formula & theory & remark & phonon heat capacity C$_{v}$(500 K) in the harmonic approximation [J g⁻¹ K⁻¹] & phonon heat capacity C$_{v}$(600 K) in the harmonic approximation [J g⁻¹ K⁻¹] \\
\hline
amorphous Zn71In29 oxide & r²SCAN+rVV10 & a learned potential made the glass & 0.501 & 0.514 \\